Simulation summary

Formula	Symmetry	System	Theory	Remark	Relaxed work of separation W_sep for the lowest-energy structure found with r2SCAN (both surfaces combined) [J/m²]
GeTe	R3m	cleavage on the (11-20) plane, polar rhombohedral structure, with a stepped cut in a cell of 6.08 × 8.81 Å at 94°	PBEsol on rescaled r2SCAN geometries	not checked against measurements	0.847